Computed values

crystal & symmetry & case & method & ¹⁴N Fermi contact hyperfine constant [MHz] & ¹⁴N anisotropic hyperfine constant b (A∥ = a + 2b) [MHz] & e²Qq/h (¹⁴N) [MHz] & η$_{Q}$ & local spin population from Voronoi analysis [electrons] & s-orbital spin population in the atom's PAW sphere [electrons] \\
\hline
beta-silicon nitride & P6$_{3}$/m & pair made of a C atom occupying a Si lattice site and a P atom occupying a Si lattice site, charge 0, spin 1/2, about C1 symmetry, nucleus: N with 1 C at 1.44 Å and 2 Si at 1.75 to 1.76 Å, 1.44 Å from the atom with the most spin & HSE06 & -2.97 & 3.28 & -3.38 & 0.88 & 0.062 & -0.001 \\